First-principles data

We ran r²SCAN+rVV10 on Sb2SeS2 (C2/m) and found that its atomic volume is 26.5 Å3/atom. When LaBi4Fe5O15 (P1) is calculated with r²SCAN+U, the atomic volume is 12.4 Å3/atom. When Cu2Fe3PdO8 (R-3m) is calculated with r²SCAN+U, the atomic volume is 10.8 Å3/atom. When TlMgGaF6 (Imma) is calculated with r2SCAN, the atomic volume is 14.6 Å3/atom.